DFT results

low-density a-InGaZnO₄ (ρ = 4.75 g/cm³), O atom (bonded to 2 Ga and 1 Zn; 3.89 Å from the defect) at interstitial H (charge +1; as a hydroxyl; nearest metals Ga at 2.4 Å, Ga at 2.6 Å, Zn at 2.7 Å, Zn at 2.9 Å and In at 3.2 Å) by HSE06 on r2SCAN geometries (remark: such values missed their lab check; a learned potential made the glass) -> NQCC C_Q for ¹⁷O 3.52 MHz